{"compound": "RbAgHfTe3(010)", "space_group": "P21/m", "system": "4.2 Å thin film", "method": "DFT (PBEsol)", "surface energy [J/m²]": 0.27}
{"compound": "3R-MoSe2", "system": "atomically thin sheet, number of layers: 2", "method": "optB88-vdW", "remark": "doubtful", "ionization potential [eV]": 5.28}
{"compound": "SiGe3O8", "space_group": "C2", "method": "DFT (PBE)", "remark": "doubtful", "mean distance to the nearest neighbour [Å]": 1.709, "mean distance from Ge to its 4 nearest neighbours [Å]": 1.763}
{"compound": "WMoSe2Te2", "space_group": "P-6m2", "system": "neutral tellurium on the tungsten site (TeW), 24-atom supercell", "method": "rev-vdW-DF2", "mean outward shift of the defect site's first shell of neighbours [Å]": 0.161, "largest shift of a host atom [Å]": 0.234}
{"compound": "HfZr3N4", "space_group": "Pm-3m", "method": "DFT (PBE)", "volume [Å³ per atom]": 12.1}
{"compound": "WVSe4", "system": "atomically thin sheet", "method": "PW91", "net magnetic moment [μB per atom]": 0.10}
{"compound": "HfSeTe", "system": "iodine substituting for tellurium (ITe) in a sheet, with 14.3% iodine", "method": "DFT (PBE)", "computed widest gap near the Fermi level [eV]": 0.248, "computed gap between filled and empty levels [eV]": 0.000}
{"compound": "Ta2TiC3", "space_group": "Immm", "method": "PET-MAD-S 1.6 (machine-learned potential)", "volume [Å³ per atom]": 10.8}
{"compound": "Pt9AuHg2P2", "space_group": "Cm", "system": "far pair", "method": "rev-vdW-DF2", "density of states within about 0.4 eV of the Fermi level [states/eV per atom]": 0.360}
{"compound": "alpha-NiS(11-20)", "system": "8.5 Å thin film", "method": "r2SCAN meta-GGA", "surface energy [J/m²]": 0.56}
{"compound": "MnSb2F12", "system": "atomically thin sheet", "method": "r2SCAN meta-GGA", "electron affinity [eV]": 5.64}
{"compound": "Mo2GaC MAX phase", "space_group": "P63/mmc", "system": "neutral vacancy on the molybdenum sublattice (VMo), pure-element reservoirs, 32-atom supercell", "method": "r2SCAN meta-GGA", "formation energy [eV]": 1.05}